DFT results

formula  symmetry  method  computed band gap [eV]
half-Heusler LiGaSi  -  HSE06  0.55
tungsten molybdenum oxide WMo2O6  P21/c, #14  r2SCANh  0.00